| Crystal | Symmetry | lab value | Functional | Result |
|---|---|---|---|---|
| MgIn2Te4 (magnesium indium telluride) | I-42m, tetragonal | density = 5.39 g/cm³ (β-Cu2HgI4 type) | rev-vdW-DF2 | crystal density 5.12 g/cm3; formation energy ΔEcp relative to the most competing phases -12 meV atom⁻¹ |
| ScC | Cmcm | ScC (hexagonal): density = 3.577 g/cm³ (X-ray) | r2SCAN | crystal density 3.65 g/cm3; formation energy ΔEcp relative to the most competing phases 348 meV atom⁻¹; cohesive energy of the solid 6.07 eV/atom; DOS at EF 0.39 per eV per atom |
| Bi4Re2O13 | P21, monoclinic | - | vdW-DF-cx | crystal density 7.87 g/cm3 |
| K2LiAs | Cmcm | - | r²SCAN+rVV10 | crystal density 2.23 g/cm3; formation energy ΔEcp relative to the most competing phases -2 meV atom⁻¹; cohesive energy of the solid 2.22 eV/atom |
| NaGeTaO5 | C2/c, monoclinic | - | r2SCAN | crystal density 5.77 g/cm3; formation energy ΔEcp relative to the most competing phases -10 meV atom⁻¹; cohesive energy of the solid 5.89 eV/atom |
| SrSiS2 | P21/m, monoclinic | - | r2SCAN | crystal density 2.70 g/cm3; formation energy ΔEcp relative to the most competing phases 93 meV atom⁻¹ |
| Nb2NO6F | Cm, monoclinic | - | r2SCAN | crystal density 4.09 g/cm3; cohesive energy of the solid 5.68 eV/atom |
| beta-indium sulphide | - | density = 4.61 g/cm³ (β), cohesive energy = 3.45 eV per atom (heats of formation) | r²SCAN+rVV10 | crystal density 4.57 g/cm3; formation energy ΔEcp relative to the most competing phases -35 meV atom⁻¹; cohesive energy of the solid 3.68 eV/atom |